[DD-r²SCAN] c-In2O3, Cu_In, at the In site with 6 O neighbors (average distance 2.18 Å), spin moment 2 μB in the 0 charge state and 1 μB in the -1 charge state, with the -1 charge state in a metastable structure (remark: the host also self-traps holes; from an extrapolated curve; such barriers missed their lab check, and real ones can be far lower): classical capture barrier from the configuration-coordinate curves (hole capture at charge -1) = 0.50 eV
[r²SCAN] 2H-AlN, (Be_Al + V_Al) complex, spin-polarized, total moment 1 μB at charge state -1 and 0 μB at charge state -2 (remark: the spin is unsure; may be a broken-symmetry spin state; the pair isn't bound at some charges; from an extrapolated curve; such barriers missed their lab check, and real ones can be far lower): classical capture barrier from the configuration-coordinate curves (hole capture at charge -2) = 0.92 eV
[HISS] baddeleyite-type HfO2, Ti_i, spin-polarized, total moment 0 μB at charge state 0 and 1 μB at charge state -1 (remark: the spin is unsure; a lower electronic state was found; the carrier changes its orbital on the way; from an extrapolated curve; such barriers missed their lab check, and real ones can be far lower): classical capture barrier from the configuration-coordinate curves (electron capture at charge 0) = 0.06 eV, Marcus capture barrier (electron capture at charge 0) = 0.04 eV
[r²SCAN] wurtzite ZnO, Rh_Zn, spin-polarized, total moment 1 μB at charge state +2 and 2 μB at charge state +1 (remark: from an extrapolated curve; such barriers missed their lab check, and real ones can be far lower): classical capture barrier from the configuration-coordinate curves (electron capture at charge +2) = 0.03 eV, Marcus capture barrier (electron capture at charge +2) = 0.05 eV, Marcus capture barrier (hole capture at charge +1) = 0.13 eV